Simulation summary

## GaAl5Sb6 in P-4m2
hybrid DFT (HSE06) results
theoretical Eg^dir: 1.610 eV

## YScAl2Ge2 in Pm
r2SCAN+SOC results
mean atomic volume: 19.1 Å3/atom

## SrMgGa2Al in I-4m2
DFT (r2SCAN) results
phonon resistivity ρph perpendicular to c at room temperature: 11.58 μΩ cm
phonon resistivity ρph parallel to c at room temperature: 25.69 μΩ cm
electron-phonon coupling parameter: 0.248
mean free path le of conduction electrons at room temperature: 16.45 nm

## HfVSe2Te2 in P-6m2
rVV10 results
remark: without LO-TO splitting
maximum zone-center phonon frequency (no LO-TO splitting): 272 cm-1

## Ge6SiO8 in F-43m
DFT (r2SCAN) results
strong-absorption onset (α = 10 μm⁻¹): 3.689 eV
reflectance R at λ = 589 nm: 14.26 %
real part of the complex refractive index at 589 nm: 2.214
k (589 nm): 0.000
real part of the complex refractive index at 193 nm: 2.104
k (193 nm): 1.172

## GeSi10C in P3m1
PET-OMat-S (machine-learned potential) results
mean atomic volume: 18.9 Å3/atom

## La4Rh4PbSi3 in I4mm
DFT (PBEsol) results
C33: 82.30 GPa
C44: 21.52 GPa
ν (Hill average): 0.300
aggregate compressional wave velocity VP: 3.769 km s⁻¹
transverse sound velocity vt of the polycrystalline aggregate: 2.014 km s⁻¹
θD from the mean sound velocity: 240.5 K

## InGaS2 in R3m, uniaxially strained by +1% along [0001], zero transverse strain
r2SCAN+D3(BJ) results
lowest optical phonon frequency at Γ (imaginary shown as negative): 19.60 cm-1

## Hf3TiS8 in C2/m
DFT (r2SCAN) results
directionally averaged hole effective mass (harmonic mean): 0.282 mₑ

## Lu2RuP in Amm2
BEEF-vdW results
ΔEf: -0.88 eV per atom

## RuPtP in F-43m
PET-OMAD-S (machine-learned potential) results
bulk modulus B: 245 GPa

## CsRbKSb in F-43m
DFT (PBEsol) results
remark: without LO-TO splitting
maximum zone-center phonon frequency (no LO-TO splitting): 101 cm-1

## ScCo2NiC in P4/mmm
DFT (PBEsol) results
theoretical E_gap: 0.00 eV

## Ni8N in Fm-3m
optB86b-vdW results
density of states within about 0.2 eV of the Fermi energy: 1.404 states/eV per atom
spin polarization near EF: -40.12 %
maximum atom-resolved spin moment: 0.604 μ_B

## Lu3BiO4Br4 in I4mm
r2SCAN+D3(BJ) results
ΔEf: -2.78 eV per atom

## CsInBr2 in R-3m, +0.75% (0001) biaxial strain
DFT (PBEsol) results
theoretical E_gap: 2.33 eV